DFT results

crystal, case, functional, remark, net s spin on the atom (in its PAW sphere) [electrons], net p spin on the atom (in its PAW sphere) [electrons]
a-InGaZnO4 (cooling rate 3 K/ps), "O atom (neighbours Ga at 1.91 Å (which has 3 O), Ga at 1.99 Å (5 O), Zn at 2.04 Å (4 O), Zn at 2.09 Å (4 O); 2.94 Å from the defect) at an O vacancy (charge +1; the missing O was bonded to 2 Ga and 1 Zn; nearest metals Ga at 1.8 Å, Zn at 2.0 Å, Ga at 2.6 Å, Ga at 3.0 Å and Zn at 3.5 Å)", LAK on r2SCAN geometries, a learned potential made the glass; this form is never the stable one in HSE06, 0.005, 0.044